Calculated properties

tetragonal Cu₃RuMg₄ (P4/mmm, #123), on the lattice of Mg4RuAg3 / DFT (r2SCAN) / near-Fermi-level density of states (DOS, window half-width ≈ 0.2 eV): 0.610 states/eV per atom
tetragonal TaTi₄Ge₅ (P4/mmm, #123) / DFT (LDA) / near-Fermi-level density of states (DOS, window half-width ≈ 0.2 eV): 0.675 states/eV per atom
trigonal SnWS₂Se₂ (P3̄m1, #164) / vdW-DF / near-Fermi-level density of states (DOS, window half-width ≈ 0.2 eV): 0.290 states/eV per atom
cubic Hf₄BP₃ (Pm3̄m, #221) / LDA (VWN) / near-Fermi-level density of states (DOS, window half-width ≈ 0.2 eV): 0.346 states/eV per atom
tetragonal Au₄SrSb₄ (I4/m, #87), on the lattice of SrAu4Bi4 / DFT (r2SCAN) / near-Fermi-level density of states (DOS, window half-width ≈ 0.2 eV): 0.385 states/eV per atom
hexagonal Ta₂N (P3̄1m, #162), +2.4% uniaxial strain along [1-100], other dimensions held / DFT (LDA) / near-Fermi-level density of states (DOS, window half-width ≈ 0.2 eV): 0.374 states/eV per atom
orthorhombic HfNbB₂ (Amm2, #38), on the lattice of NbMoB2 / vdW-DF-cx / near-Fermi-level density of states (DOS, window half-width ≈ 0.2 eV): 0.353 states/eV per atom / mean Fermi velocity ⟨v_F⟩: 5.097 10⁵ m/s
monoclinic Mn₄CaBaAs₄ (Pm, #6) / DFT (r2SCAN) (remark: not the ground state) / near-Fermi-level density of states (DOS, window half-width ≈ 0.2 eV): 0.344 states/eV per atom / spin polarization ratio near the Fermi energy: 54.77 % / largest single-site spin moment (m_max): 4.256 μB